{"compound": "a-SiO2 surface at a coverage of 4.1 Si-CH3 nm⁻²", "system": "etch step (*O)3Si(CH3) + HF(g) → (*O)2SiF(CH3) + *OH (HF breaking the Si-O back bond), initial coordination shell of the reacting Si: 3 O at 1.61, 1.64 and 1.66 Å plus 1 C at 1.84 Å, scissile bond 1.66 Å, supercell area 1.45 nm²", "method": "HSE06-D3(BJ)//r2SCAN+rVV10", "remark": "not checked against measurements; may include the release of crowding strain; one patch of a glass that a learned potential made; one site of one small amorphous model", "ΔE_rxn from isolated reactants to product [eV]": -1.58}